TaNa3F8 (space group C2/c, #15), 6 GPa by LMBJ => calculated electronic band gap 7.92 eV
Na3Rb2Br5 (space group C2/m, #12), +0.5% axial strain in the [001] direction by rSCAN => calculated electronic band gap 4.59 eV
Ga13C2 (space group R-3m, #166) by BEEF-vdW => calculated electronic band gap 0.00 eV
Mg2GeO4 (space group Cmc21), on the lattice of Mg2SiO4 by hybrid DFT (HSE06) => calculated electronic band gap 6.16 eV [measured: Mg2GeO4 (spinel, Fd-3m): optical gap = 5.1 eV (film, spectroscopic ellipsometry)]
In8Co (space group P-62m, #189), +0.75% isotropic strain within the (0001) plane by DFT (PBEsol) => calculated electronic band gap 0.00 eV
Ge8Cd2SeS5Te4 (space group Cm, #8) by DFT (r2SCAN) => calculated electronic band gap 0.90 eV
NiCo2Fe5 (space group R3m, #160), +2.4% isotropic strain within the (0001) plane by hybrid DFT (HSE06) => calculated electronic band gap 0.00 eV
Pb4SnS2Te3 (space group I4mm, #107), -1.6% isotropic strain within the (001) plane by SCAN+rVV10 (remark: doubtful: the gap is so narrow that the bands may be crossed or inverted) => calculated electronic band gap 0.13 eV
Ir6WTa (space group P-6m2, #187), -1% isotropic strain within the (0001) plane by BEEF-vdW => calculated electronic band gap 0.00 eV
Re2S2SeTe, two-dimensional structure by r²SCAN+rVV10 => calculated electronic band gap 0.00 eV
Pd5Au4 (space group C2/m) by DFT (PBEsol) => calculated electronic band gap 0.00 eV
GaNiIrFe (space group F-43m, #216) by PBEsol+DMFT => calculated electronic band gap 0.00 eV
ZnPtNbLi (space group F-43m, #216) by N12 => calculated electronic band gap 0.41 eV
Hg3Cd3SSe5 (space group P3m1) by DFT (PBEsol) => calculated electronic band gap 0.00 eV
Al6SbAs5 (space group R3) by r²SCAN+D3(BJ) => calculated electronic band gap 1.87 eV
Ge3C2 (space group I-4m2, #119), 2 GPa by vdW-DF-C09 => calculated electronic band gap 0.00 eV